Calculated properties

| Compound | Space group | System | Method | Remark | Result |
|---|---|---|---|---|---|
| reaction [MoO(OH)₃(H₂O)] + C₂H₅NO₂ ⇌ [MoO(C₂H₄NO₂)(OH)₂(H₂O)] + H₂O in aqueous solution | - | ligand, in any protonation state: glycinate | LC-ωPBE-D3(BJ)/SMD//B3LYP-D4 with no outer waters | not checked against measurements, and ωB97M-V/SMD's mean absolute error on binding constants is 9.3 log units | log10 of the equilibrium constant at 25 °C 3.8 |
| cubic CoSi₂ | Fm3̄m | V_Si–H complex, H next to 1 Si and 2 Co | r2SCAN | - | vibrational energy ħω of H in the fixed host (lowest of three modes) 53 meV; vibrational energy ħω of H in the fixed host (middle of three modes) 131 meV; vibrational energy ħω of H in the fixed host (highest of three modes) 141 meV |
| bare InAs(110) | - | gain peak (mostly the C-H stretch of CH3 bonded to N; the higher in wavenumber of 2 such) in the infrared difference spectrum (after less before, reacting groups only, field normal to the surface, 20 cm-1 line width) of the step SiMe3(NMe2) → SiMe3* + NMe2*, 1.6 nm² cell | r2SCAN+rVV10 | the product may have lower forms | harmonic wavenumber 2936 cm-1 |
| hydroxylated m-HfO₂(001), OH_br density = 7.6 nm⁻² (br = bridging) | - | reaction O-H* + MgCp2 → O-Mg(C5H5)* + CpH (first ligand exchange), 1.06 nm² cell | ωB97M-V//r2SCAN+rVV10 | r2SCAN+rVV10 missed its lab check on barriers; a higher saddle may lie on the way; the path ends above the lowest product, and the step's own rise may be far lower | overall barrier (largest rise from any state to a later one, desorption included) 0.57 eV |
| amorphous In-Ga-Zn oxide (In:Ga:Zn = 3:2:1) | - | O atom (neighbours In at 2.02 Å (which has 5 O), In at 2.13 Å (6 O), In at 2.16 Å (5 O), In at 2.51 Å (5 O); 2.73 Å from the defect) at an O vacancy holding one H (charge +1; as H on metal; the missing O was bonded to 2 In, 1 Ga and 1 Zn; nearest metals Ga at 1.8 Å, Zn at 2.1 Å, In at 2.2 Å, In at 2.5 Å and In at 3.4 Å) | r2SCAN | not checked against measurements; a learned potential made the glass; without the cell's charged background, about 0.2 eV higher per unit of positive charge; with the core hole its sign may differ | initial-state O 1s binding-energy shift (relative to its element's mean in the defect-free film) 0.60 eV; initial-state O 1s binding-energy shift (relative to the same atom without the defect) 0.64 eV |
| SiH₄ adsorbed on the Si-terminated TaSi₂(101̄2) surface precovered with 11.8 Si atoms/nm² | - | 1.53 nm² cell | rev-vdW-DF2 | this method missed its lab check on clean surfaces | adsorption energy (negative if bound) -0.32 eV |
| loss of one H atom from adsorbed CHC(O)CHCC to the Rh(100) surface, leaving CCCHC(C)O* and H* | - | - | rev-vdW-DF2 | this method missed its lab check | activation barrier from the adsorbed reactant 0.65 eV |
| Ti interstitial in a-SiO₂ | - | charge +1, Fermi level at mid-gap, mean over cells' lowest sites | r2SCAN | not checked against measurements; a learned potential made the glass | solution energy (against bulk Ti) 0.64 eV; solution energy (against a free Ti atom) -4.00 eV |